Calculated properties

| formula | system | method | remark | initial-state chemical shift of the O 1s binding energy from its mean in the defect-free film [eV] | O 1s binding energy shift in the initial-state approximation, relative to the same atom without the defect [eV] |
|---|---|---|---|---|---|
| InGaZnO4 (amorphous, low density, 5.24 g/cm³) | O atom (bonded to 2 Ga and 1 Zn; 2.97 Å from the defect) at an O vacancy (charge +2; the missing O was bonded to 2 Ga and 1 Zn; nearest metals Zn at 2.8 Å, Ga at 3.0 Å, Ga at 3.1 Å, Ga at 3.1 Å and Zn at 3.1 Å) | r²SCAN | not checked against measurements; a learned potential made the glass; includes a lasting rearrangement of the glass; without the cell's charged background, about 0.2 eV higher per unit of positive charge; with the core hole its sign may differ | 0.12 | 0.40 |